DFT results

rhombohedral ZnCdSeTe (R3m) was studied in r2SCAN (remark: without LO-TO splitting), where its highest zone-center phonon equals 204 cm⁻¹.